First-principles data

Task: estimate the r²SCAN on r²SCAN+rVV10 geometries result for a surface Mo atom (bonded to 10 Mo, and to N of the adsorbate; 0.1 Å above the adsorbate-free surface's top heavy atom; one of 2 alike) beside intact adsorbed NH2 on adsorbate-free Mo(110) (θ = 0.89 nm⁻²).
Answer: atoms-in-molecules (AIM) charge on Mo in the ground state 0.27 e and Mo Bader charge (core-hole state, incl. hole charge) -0.18 e